Simulation summary

LAK on r2SCAN geometries gives an In atom (neighbours O at 2.07, 2.09, 2.15, 2.16 and 2.25 Å; nearest metal Ga at 2.98 Å; 2.73 Å from the defect) at an O vacancy holding two H (charge +1; as two H on metals; the missing O was bonded to 1 In and 3 Zn; nearest metals Zn at 1.8 Å, In at 2.0 Å, Zn at 2.1 Å, Zn at 3.0 Å and Zn at 3.1 Å) in InGaZnO₄ (amorphous, low density, 4.75 g/cm³) (remark: a learned potential made the glass; the structure isn't a minimum in HSE06; the isotropic part lacks core polarization; this form is never the stable one in HSE06) an isotropic ¹¹⁵In HFCC of -40.3 MHz, a smallest-magnitude eigenvalue of the In-115 hyperfine matrix of -38.5 MHz, an intermediate-magnitude principal value of the ¹¹⁵In hyperfine tensor of -40.6 MHz and a principal ¹¹⁵In hyperfine coupling constant of greatest magnitude of -41.7 MHz.
transition-state theory on HSE06-D3(BJ)//r2SCAN+rVV10 predicts that the reaction O-[C5H13O2Si]* + Hf(OtBu)4 → O-Hf(OtBu)3* + [C5H13O2Si]OtBu (Hf(OtBu)4 = tetrakis(tert-butoxo)hafnium) at a full inhibitor layer of trimethoxy(propyl)silane (bound by Si(nPr)(OMe)3 + H* → SiC5H13O2* + CH4O; 2.8 per nm²) on OH-terminated amorphous SiO₂ (4.1 OH nm⁻²) (10 Pa gas pressure, 1.45 nm² cell) (remark: not checked against measurements; from a constrained structure, not a true saddle; one patch of a glass that a learned potential made; the slab has a lower form; with estimated vibrations) has a log10 of the surface reaction rate constant relative to the adsorbed state, k in s⁻¹, T = 250 °C of -46.7.